MACE-MPA-0 (machine-learned potential) gives B2 PdAl (Pm-3m) (+1.12% shear strain between [110] and [001]) (remark: without LO-TO splitting) a top optical phonon of 218 cm⁻¹.
LDA predicts that Cu2InGaSe3S (P1) has a volume of 21.5 Å³ per atom.
HSE06 predicts that ordered GaP0.8As0.2 (Imm2) (in the unit cell of Al5P4As) has a theoretical smallest direct gap of 2.301 eV. Experiment gives GaP0.8As0.2 (alloy, F-43m) a smallest direct gap of 2.44 eV (polycrystal, 1e+17 carriers per cm³, 300 K, electroreflectance).
SCAN+rVV10 gives Rb2SnZn2Te4 (C2/m) (remark: doubtful: it includes the strain energy of another functional's geometry) an energy of formation of -0.66 eV per atom.